Crystal & Case & Functional & Outward dipole moment of the cell at the TS relative to the unreacted surface [e Å] & Hirshfeld (stockholder) charge of the reacting silicon atom in the activated complex [e] & Hirshfeld (stockholder) charge of the reacting oxygen atom in the activated complex [e] & Hirshfeld (stockholder) charge of the reacting chlorine atom in the activated complex [e] & Hirshfeld (stockholder) charge of the reacting hydrogen atom in the activated complex [e] & Change in outward dipole moment per cell from the initial surface to the adsorbed products [e Å] \\
\hline
Si(100)-(2×1):Cl with one Cl per dimer atom & etch step (*O)(*Si)(*SiCl)SiCl + HCl(g) → (*Si)(*SiCl)SiCl2···*OH (HCl adding across the Si-O back bond; O inserted in one of its back bonds), 1.18 nm² surface cell & r2SCAN+rVV10 & -0.10 & 0.23 & -0.18 & -0.21 & 0.12 & -0.04 \\